{"compound": "wurtzite CdS", "space_group": "#186", "system": "Zr_Cd, 1-in-18 replacement", "method": "AM05", "remark": "doubtful: it includes the strain energy of another functional's geometry", "ΔE_sub [eV]": 0.31}
{"compound": "Hf-Zr-Cu compound HfZr2Cu", "space_group": "#123", "system": "vanadium substitutional on hafnium, 1-in-8 replacement", "method": "r2SCAN+D3(BJ)-ATM", "ΔE_sub [eV]": 0.93}